DFT results

Compound & Space group & System & Method & Remark & Result & lab value \\
\hline
GaAlNP & R3m & - & DFT-r2SCAN & - & volume per atom 15.3 Å³ per atom & - \\
hexagonal GeSb4Te7 & - & Bi-on-Te substitution (Bi_Te) (site 1 of 4), on 1 of 28 sublattice sites & rVV10 & - & cell parameter a 4.368 Å; c lattice constant 23.99 Å; average distance from the dopant site to its 3 nearest neighbors 3.083 Å; change in cell volume per atom -0.301 % & - \\
SnC & P6_3mc, no. 186 & Sb-on-Sn substitution (Sb_Sn) (site 2 of 2), on 1 of 16 sublattice sites & PBE+D3(BJ) & doubtful: it includes the strain energy of another functional's geometry & substitution energy 1.54 eV & - \\
ThPd2Si2 & I4/mmm, no. 139 & (100) slab, 6.3 Å slab & DFT-r2SCAN & - & mean nearest-neighbor separation 2.554 Å; slab thickness d between the centres of the outermost atoms 4.456 Å; shortest interatomic contact 2.367 Å & - \\
In3SbP2 & I-4m2, no. 119 & - & DFT-r2SCAN & - & elastic stiffness c44 36.25 GPa; ω_max(Γ) of the simulation cell 303.6 cm^-1; ν (Hill average) 0.288; HV (empirical estimate) 4.348 GPa; longitudinal sound velocity vl (polycrystalline) 4.356 km/s; polycrystalline shear wave velocity 2.377 km/s & - \\
ZnGeCSe & R3m, no. 160 & Br-on-Se substitution (Br_Se), on 1 of 7 sublattice sites & DFT-PBE & doubtful & electronic DOS in a window of about ±0.4 eV centered on the Fermi energy 0.121 states/eV per atom & - \\
Ir3Rh & I4/mmm, no. 139 & (100) slab, 5.7 Å slab & DFT-PBE & - & calculated band gap 0.00 eV & - \\
ordered In0.5Al0.5As0.25Sb0.75 & Pmm2, no. 25 & Mg-on-In substitution (Mg_In) (next to 2 As and 2 Sb), on 1 of 8 sublattice sites & MACE-MPA-0+D3(BJ) (machine-learned potential) & - & substitution energy -0.39 eV & - \\
CoZn & P6/mmm, no. 191 & (10-10) slab, 15.5 Å slab & DFT-PBE & - & electronic DOS in a window of about ±0.2 eV centered on the Fermi energy 0.804 states/eV per atom; electron spin polarization in an energy window around EF -61.76 %; largest on-site spin moment 1.516 μB & - \\
Fe2PtPd & Pmmm, no. 47 & - & DFT-PBEsol & - & longitudinal sound velocity vl (polycrystalline) 5.174 km/s; polycrystalline shear wave velocity 2.779 km/s; Debye temperature from elastic wave velocities 389.6 K & - \\
CSi3 & P3m1 & neutral Si vacancy (next to 3 C), 36-atom cell, C-rich & DFT-PBEsol & - & ΔEf 1.57 eV & - \\
NbSSe & - & Bi-on-Nb substitution (Bi_Nb) in a sheet, dopant: Bi, 8.33% & DFT-PBE & - & electronic DOS in a window of about ±0.4 eV centered on the Fermi energy 0.564 states/eV per atom & - \\
YPb2VO6 & Amm2, no. 38 & (010) slab, 12.4 Å slab & DFT-PBEsol & - & calculated band gap 1.97 eV & - \\
W2Mo2Se5Te3 & P3m1 & - & rev-vdW-DF2 & - & cell parameter a 3.388 Å; c lattice constant 26.89 Å & - \\
Sn3Ge2Si & P3m1, no. 156 & (11-20) slab, H-passivated thin film, t = 6.4 Å & DFT-PBEsol & - & E_vac − E_VBM 4.71 eV & - \\
PdCoO2 delafossite & - & neutral native O interstitial (O_i), calculated in a cell of 28 atoms & DFT-PBE & - & largest displacement of a host atom 0.267 Å & - \\
InGaAl10As12 & Amm2, no. 38 & - & r2SCAN+rVV10 & doubtful: it includes the strain energy of another functional's geometry & ΔE_mix vs. Pmm2 GaAl5As6 and Pmm2 InAl5As6 0.736 meV per atom & - \\
Y6ScAlN8 & C2/m & C substituting for N (site 3 of 4), 6.25% C & DFT-PBEsol & - & calculated gap between the highest occupied and lowest unoccupied levels 0.000 eV & - \\
HfNi2Sb & P6_3/mmc, no. 194 & (10-10) slab, 7.3 Å slab & RPBE & doubtful: it includes the strain energy of another functional's geometry & surface energy 1.94 J/m^2 & - \\
AgGaNBr & R3m, no. 160 & - & DFT-PBEsol & - & volume per atom 16.9 Å³ per atom & - \\
Mn3S2Se & Immm, no. 71 & - & PET-OMat-S (machine-learned potential) & - & lowest optical-branch frequency at the BZ center (negative for an imaginary mode) 98.08 cm^-1 & - \\
ordered CdS0.5Se0.5 & Pmn2_1, no. 31 & (100) slab, 8.4 Å slab & LAK & - & CBM depth below vacuum 4.11 eV & - \\
Zr2Zn & I4/mmm, no. 139 & (100) slab, 8.2 Å slab & DFT-r2SCAN & - & electronic DOS in a window of about ±0.2 eV centered on the Fermi energy 1.057 states/eV per atom & - \\
defect chalcopyrite CdIn2Se4 & I-4 & - & DFT-HSE06 & - & calculated band gap 1.88 eV & band gap 1.3 eV (β, indirect, absorption edge) \\